RPBE gives antiperovskite Ti₃TlC an electronic DOS in a window of about ±0.2 eV centered on the Fermi energy of 0.794 states/eV per atom.

WC gives Mo₃Zr₂N₅ in R3̄m (on the lattice of Hf3Zr2N5) an electronic DOS in a window of about ±0.2 eV centered on the Fermi energy of 0.547 states/eV per atom.

PBEsol gives InGa₄As₂Sb₃ in R3m (+3% biaxial strain in the (0001) plane, other dimensions held) an electronic DOS in a window of about ±0.2 eV centered on the Fermi energy of 0.039 states/eV per atom, a strain energy Es of 18.57 meV per atom and a mean in-plane stress (negative in compression) of 3.489 GPa.

PBEsol gives TiNbAlC in P-3m1 an electronic DOS in a window of about ±0.2 eV centered on the Fermi energy of 0.308 states/eV per atom.

AM05 predicts that Ta₂TiC₃ in I4/mmm has an electronic DOS in a window of about ±0.2 eV centered on the Fermi energy of 0.309 states/eV per atom.

r2SCAN gives WC-type MoN in P-6m2 (-3% biaxial strain in the (0001) plane) an electronic DOS in a window of about ±0.2 eV centered on the Fermi energy of 0.497 states/eV per atom and an average band velocity magnitude at EF of 6.989 10⁵ m/s.

vdW-DF-cx predicts that AuGaSeTe in R3m has an electronic DOS in a window of about ±0.2 eV centered on the Fermi energy of 0.190 states/eV per atom and an average band velocity magnitude at EF of 3.979 10⁵ m/s.

LAK predicts that HfTiGe₂ in Pmma (-1.5% biaxial strain in the (001) plane) has an electronic DOS in a window of about ±0.2 eV centered on the Fermi energy of 0.413 states/eV per atom.